Computed values

ordered W0.25Mo0.75N (C2/m), (100) plane strained biaxially by +2.4% / rSCAN / density of states within about 0.2 eV of the Fermi level: 0.399 states/eV per atom
rock-salt LaAs (Fm-3m) / PBE+D3(BJ) (remark: doubtful) / density of states within about 0.2 eV of the Fermi level: 0.104 states/eV per atom
ordered Hf0.8Ti0.2N (I4/mmm), (001) plane strained biaxially by -0.5% / PBEsol / density of states within about 0.2 eV of the Fermi level: 0.334 states/eV per atom / energy relative to the unstrained cell: 1.206 meV/atom / mean in-plane stress, positive in tension: -3.592 GPa
L12 In3Sc / PBEsol / density of states within about 0.2 eV of the Fermi level: 0.491 states/eV per atom / mean Fermi velocity: 6.535 10⁵ m/s / shear modulus (Hill average): 27.82 GPa / Young's modulus (Hill average): 73.08 GPa / elastic constant C11: 102.2 GPa / elastic constant C12: 46.65 GPa
Ta2W2CN3 (P4/mmm), at 8 GPa / PBEsol / density of states within about 0.2 eV of the Fermi level: 0.528 states/eV per atom
Cu3Ni (R-3m), (0001) plane strained biaxially by -0.5% / LDA / density of states within about 0.2 eV of the Fermi level: 0.529 states/eV per atom / mean Fermi velocity: 5.347 10⁵ m/s / energy relative to the unstrained cell: 0.626 meV/atom / mean in-plane stress, positive in tension: -2.220 GPa
Si2GeC (Cm), -1% [010] uniaxial strain / PBE / density of states within about 0.2 eV of the Fermi level: 0.139 states/eV per atom
W2AgO6 (Fm-3m) / r2SCAN / density of states within about 0.2 eV of the Fermi level: 0.154 states/eV per atom
Li2IrOsO6 (R-3) / revPBE / density of states within about 0.2 eV of the Fermi level: 0.440 states/eV per atom
TaMoSTe3 (P3m1) / LDA (VWN) / density of states within about 0.2 eV of the Fermi level: 0.601 states/eV per atom
ordered Ta0.5Nb0.5N (P3m1), with the lattice vectors of TaWN2 / r2SCAN / density of states within about 0.2 eV of the Fermi level: 0.200 states/eV per atom / mean Fermi velocity: 2.656 10⁵ m/s
MnTe (P6_3/mmc) / PBEsol+SOC (remark: doubtful) / density of states within about 0.2 eV of the Fermi level: 0.421 states/eV per atom